r2SCAN meta-GGA run on Pm2O3 (space group C2/m), interstitial H (remark: 4f moments left out) finished: binding energy of one added H atom = -1.95 eV, volume that one added H atom takes up = 4.8 Å³, change of the cell's net moment with one H atom added = 1 μB
r2SCANh run on triclinic Ni2Mo3O11 (space group P-1) finished: calculated band gap = 3.26 eV